Computed values

| compound | symmetry | case | functional | result |
|---|---|---|---|---|
| In2Ga4AsPSb4 | Cm | - | DFT (r2SCAN) | D_calc 5.355 g cm⁻³; nearest-neighbor distance averaged over all atoms 2.601 Å; cell length a 22.52 Å; b-axis length 4.308 Å; lattice parameter c 7.462 Å; conventional unit cell angle β 109.3 deg |
| Co6NiTa2V2 | #156 | -1.5% equibiaxial strain in (0001) | rMS-RPBEl | D(E) averaged from about 0.4 eV below to about 0.4 eV above E_F 0.838 states/eV per atom |